[transition-state theory on r²SCAN+rVV10] non-crystalline SiO2 with 4.1 surface OH groups per square nanometer, RuO4 adsorbed on a full inhibitor layer of acetic acid (bound by AcOH + OH* → C2H3O2* + H2O; 3.4 per nm²), less one molecule per cell,, cell footprint 1.45 nm² (remark: not checked against measurements; one patch of a glass that a learned potential made; the slab has a lower form; with estimated vibrations): kB T² d ln k_des/dT for molecular desorption at 250 °C = 0.43 eV, lg(A/s⁻¹) for desorption of the undissociated molecule, T = 250 °C = 15.4, lg(k_des/s⁻¹), molecular desorption, T = 150 °C = 10.2, lg(k_des/s⁻¹), molecular desorption, T = 250 °C = 11.2, lg(k_des/s⁻¹), molecular desorption, T = 350 °C = 11.9
[r²SCAN+rVV10] uncovered (110) face of molybdenum, surface Mo atom (bonded to 10 Mo, and to C and Co of the adsorbate; 0.1 Å above the adsorbate-free surface's top heavy atom; one of 2 alike) beside intact adsorbed CoCp(CO)2, θ = 0.89 nm⁻²: smallest bond length d(Mo–Mo) = 2.70 Å, d_max(Mo–Mo) = 3.21 Å, substrate–adsorbate bond distance d(Mo–C) = 2.33 Å, substrate–adsorbate bond distance d(Mo–Co) = 2.78 Å